Computed values

dimanganese trioxide (Mn2O3) (space group R-3)
functional: DFT-r2SCAN
Γ-point spin-phonon shift: 58 cm-1
lowest zone-center optical mode frequency found in either magnetic configuration: 161 cm-1